DFT results

## Tm3B5O12 (Pmna)
r²SCAN results
minimum Grüneisen parameter of zone-center modes above 50 cm⁻¹: 0.43
Grüneisen parameter γ of the highest Γ-point mode: 0.73
pressure derivative of the highest zone-centre vibrational frequency: 4.05 cm⁻¹ per GPa
ω_max(Γ) without LO-TO splitting: 1175 cm-1
pressure derivative of the highest Raman-active phonon frequency: 3.83 cm⁻¹ per GPa
hydrostatic bulk modulus: 211 GPa

## tetragonal ordered Mg0.4Cd0.6Se0.2S0.8 (I-4m2, tetragonal)
Boltzmann equation in r2SCAN results
ratio of maximum to minimum directional lattice thermal conductivity at room temperature from the Boltzmann transport equation with the r2SCAN functional: 1.65
lattice thermal conductivity along the least conductive direction at room temperature (BTE, r2SCAN): 5.21 W/m-K
r2SCAN average phonon linewidth-to-frequency ratio at room temperature: 1.0 %
r2SCAN BTE lattice thermal conductivity at room temperature, averaged over x, y and z: 7.47 W/m-K

## ScHf2N3 (P-3m1)
r2SCAN, at 300 K with vibrations results
r2SCAN volume at room temperature including vibrational effects: 11.61 Å³ per atom

## Co8Ge (I4/mmm)
GGA-PBEsol results
density ρ: 9.46 g/cm^3
E_hull (compound itself excluded from the hull): 22 meV atom⁻¹
electronic density of states at the Fermi level N(E_F): 0.99 per eV per atom

## tetragonal Ni7InAs2 (I4/mmm, tetragonal)
r2SCAN+rVV10 results
density ρ: 8.76 g/cm^3
E_hull (compound itself excluded from the hull): 29 meV atom⁻¹
cohesive energy E_c: 4.49 eV per atom
electronic density of states at the Fermi level N(E_F): 0.52 per eV per atom

## orthorhombic La2CuInSe5 (Pnma, orthorhombic)
r²SCAN results
bulk modulus B: 69 GPa

## monoclinic Ba4Ta2O9 (C2/c, monoclinic)
HSE06, of the electrons alone, at long wavelengths results
birefringence Δn: 0.103
refractive index: 1.935

## hexagonal LuCuO2 (11-20) (P6_3/mmc, hexagonal)
r²SCAN results
surface energy γ: 1.19 J m⁻²